DFT results

Tl5AsSe4Br2 (space group Amm2)
functional: r2SCAN+rVV10
mean Bader basin volume (Tl): 32.0 Å³
mean Bader basin volume (As): 17.7 Å³
mean Bader basin volume (Se): 32.9 Å³
mean Bader basin volume (Br): 37.0 Å³

NpCu2Rb2Te4 (space group C2/m)
functional: r2SCAN+rVV10
mean Bader basin volume (Rb): 28.9 Å³
mean Bader basin volume (Cu): 16.0 Å³
mean Bader basin volume (Np): 21.9 Å³
mean Bader basin volume (Te): 42.0 Å³

CuRhCoV (space group F-43m)
functional: r2SCAN meta-GGA
mean Bader basin volume (V): 9.4 Å³
mean Bader basin volume (Co): 12.1 Å³
mean Bader basin volume (Rh): 16.5 Å³
mean Bader basin volume (Cu): 11.0 Å³

Pa2CeRb3Te6 (space group C2/m)
functional: r2SCAN+rVV10
mean Bader basin volume (Rb): 29.7 Å³
mean Bader basin volume (Ce): 23.6 Å³
mean Bader basin volume (Pa): 24.9 Å³
mean Bader basin volume (Te): 49.7 Å³

IrLa2CaSr (space group P4/mmm)
functional: r2SCAN meta-GGA
mean Bader basin volume (Sr): 36.4 Å³
mean Bader basin volume (Ca): 19.3 Å³
mean Bader basin volume (La): 43.3 Å³
mean Bader basin volume (Ir): 47.7 Å³

Mn5P4 (space group I4/m)
functional: r2SCAN meta-GGA
mean Bader basin volume (Mn): 10.8 Å³
mean Bader basin volume (P): 20.8 Å³

AlTi5Sb3 (space group P63/mcm)
functional: r2SCAN meta-GGA
mean Bader basin volume (Ti): 12.2 Å³
mean Bader basin volume (Al): 17.6 Å³
mean Bader basin volume (Sb): 27.5 Å³

C8H16CuIN2 (space group C2221)
functional: r2SCAN+rVV10
mean Bader basin volume (N): 10.7 Å³
mean Bader basin volume (H): 6.9 Å³
mean Bader basin volume (Cu): 17.6 Å³
mean Bader basin volume (C): 7.8 Å³
mean Bader basin volume (I): 49.7 Å³

AlAuPr (space group Pnma)
functional: r2SCAN meta-GGA
mean Bader basin volume (Pr): 21.3 Å³
mean Bader basin volume (Au): 33.0 Å³
mean Bader basin volume (Al): 13.4 Å³

BaPdSn2Ge (space group I4mm)
functional: r2SCAN meta-GGA
mean Bader basin volume (Ba): 26.6 Å³
mean Bader basin volume (Pd): 23.7 Å³
mean Bader basin volume (Sn): 25.7 Å³
mean Bader basin volume (Ge): 24.8 Å³

C8H21NO3Se (space group P-1)
functional: r2SCAN+rVV10
mean Bader basin volume (C): 8.8 Å³
mean Bader basin volume (H): 5.6 Å³
mean Bader basin volume (O): 17.3 Å³
mean Bader basin volume (N): 7.2 Å³
mean Bader basin volume (Se): 17.7 Å³

Hf5CuSb3 (space group P63/mcm)
functional: r2SCAN meta-GGA
mean Bader basin volume (Hf): 15.9 Å³
mean Bader basin volume (Cu): 17.8 Å³
mean Bader basin volume (Sb): 27.7 Å³